With TASK, we obtain for an O vacancy near the interface of nitrided SiO2 on 4H-SiC(11-20) (0.6 Å into the amorphous SiO2 from interface 1, at a site bonded to 2 Si) (remark: one site in one model; a metastable level in HSE06; the defect moves or rebonds away from this site; the same calculation in HSE06 missed its lab check) an ε(-1/-2) − E_VBM, 4H-SiC of 2.85 eV.